crystal  symmetry  method  mixing enthalpy with respect to C2/m SbPTe3 and C2/m BiPTe3 [meV atom⁻¹]
Bi1 P2 Sb1 Te6  Cm, no. 8  r2SCAN+D3(BJ)  0.909